DFT results

## Hf3P2S3 (P-62m, hexagonal), uniaxial strain ∥ [11-20]: +3.6%
DFT (PBEsol) results
mean lateral strain ε_lat: -0.971 %